First-principles data

When LaFe2Ge2 (I4/mmm, tetragonal) is calculated with DFT-r2SCAN, the net moment is 1.09 μB per atom.
When Rb2SiF6 (Fm-3m, cubic) is calculated with DFT-r2SCAN, the hole self-trapping energy is 1.69 eV and the depth of the self-trapped hole's level is 5.75 eV.
We ran r2SCAN+rVV10 on the (111) surface of CeIr (Cmcm) and found that its surface energy is 1.44 J/m².
We ran DFT-r2SCAN on the La2NS(10-17) surface (R-3m, rhombohedral) and found that its surface energy is 0.90 J/m².
We ran DFT-r2SCAN on Pt5TlP (P4/mmm, tetragonal) and found that its volume is 16.1 Å³ per atom.
We ran r2SCAN+rVV10 on ZnCl2 (P-3m1, trigonal) and found that its density is 3.60 g/cm³, its energy above competing phases is 16 meV/atom and its cohesive energy is 2.84 eV/atom. When ZnCl2 (phase not stated) is measured, the cohesive energy is 789.14 kJ/mol, or 2.7263 eV per atom (enthalpy of atomisation at 298.15 K). When ZnCl2 (tetragonal) is measured, the density is 2.907 g/cm³.
When H in an interstitial position in Ca4Bi2Te (I-42d, tetragonal) is calculated with the study of a defect (r2SCAN+rVV10, against HSE06's band edges), the defect's formation energy in mid-gap, under the growth that favours it is 0.74 eV.
We ran DFT-r2SCAN on RbKBi2O6 (C2) and found that its calculated least direct gap is 1.79 eV.
When SiGeO4 of TON topology incorporating 12 CF2 bridging units is calculated with our DFT code (PBE-D4), the stiffness under even strain is 31.3 GPa, the static permittivity is 4.41 and the density is 2.75 g/cm³.
We ran r2SCAN+rVV10 on GdSI (Pmmn, orthorhombic) and found that its volume is 34.9 Å³ per atom.
When wurtzite BeO is calculated with r2SCAN+rVV10, the density is 3.05 g/cm³, the energy above competing phases is -2991 meV/atom and the cohesive energy is 6.39 eV/atom. Measurements on it find a density of 3000 kg/m³ (300 K) and a cohesive energy of 6.09 eV per atom.
We ran r2SCAN+U on CaNiTeO6 (P312, trigonal) and found that its net moment is 0.00 μB per atom.
We ran DFT-HSE06 on Cs2AgSbCl6 double perovskite (Fm-3m) and found that its calculated band gap is 2.15 eV.
When SrThN2 (R-3m, rhombohedral) is calculated with DFT-r2SCAN, the volume is 18.3 Å³ per atom.
We ran TASK on Be3Te2I2 (I-42d, tetragonal) and found that its calculated excess of the least direct gap over the band gap in TASK is 0.00 eV.
We ran VASP (PBEsol with hybrid band edges) on GaAs:Zn (N_Zn = 10^19.15 cm⁻³, T_growth = 850 °C, anion share = 0.55) and found that its log10 of the holes per cm³ is 19.15, its acceptor level is 0.0223 eV and its supersaturation is -0.417 eV.